| formula | symmetry | system | functional | calculated electronic band gap [eV] | experiment |
|---|---|---|---|---|---|
| Cs2CaCdI6 | - | (10-10)-oriented film, about 7 Å thick | HISS | 4.09 | - |
| Ba3Zn4Ge2 | C2/m | - | HISS | 0.00 | - |
| tetragonal Cs2AgF4 | - | (100) slab, 11.1 Å film | LDA | 0.00 | bulk Cs2AgF4 (phase not stated): optical gap 2.2 eV (optical absorption) |
| Ni2CuIn2 | P-3m1 | (10-10) slab, 14.3 Å film | LDA | 0.00 | - |
| ordered CdS0.75Se0.25 | Pmn21 | - | HISS | 2.45 | - |
| SnP2O6F2 | P-3 | - | HSEsol | 6.57 | - |
| Zr3NO | R-3 | (0001) slab, 10.4 Å film | HISS | 0.00 | - |
| Ru3PtGeSi3 | P4mm | (110) slab, 10.6 Å film | GGA-PBEsol | 0.00 | - |
| Nb8NiPt3 | I4mm | - | GGA-PBEsol | 0.00 | - |
| Ta7Ir6 | R-3m | (10-11) slab, 4.5 Å film | HSE | 0.00 | - |
| LaPd6Te2 | I4mm | - | BEEF-vdW | 0.00 | - |
| Ba2Zr3O8 | C2/m | (110) slab, 5.7 Å film | r2SCAN+rVV10 | 3.86 | - |